Calculated properties

r2SCAN with semicore states run on a-InGaZnO4 (cooling rate 3 K/ps), O atom (bonded to 2 In and 1 Ga at 1.85 to 2.17 Å), melt-quench model no. 2, without defects (remark: such values missed their lab check; a learned potential made the glass) finished: nuclear quadrupole coupling constant C_Q of ¹⁷O = 4.17 MHz
r2SCAN on r2SCAN+rVV10 geometries run on α-cristobalite SiO2(101) with 4.9 single silanols per nm², C atom (in C10H29N4Ta; bonded to 3 H and N; one of 6 alike) of reacted Ta(NtBu)(NMe2)3 (turned into C10H29N4Ta (with H2 from the slab, on O)), coverage 0.61 per nm² (remark: other products may be lower) finished: ground-state Bader charge of C = 0.37 e, Bader atomic charge q(C) in the core-hole final state, hole charge counted = -0.76 e, increase in the adsorbate's Bader electron population with the core hole (an overestimate of the charge transfer) = 0.10, spread of initial-state C 1s binding-energy shifts over like sites (maximum minus minimum) = 0.57 eV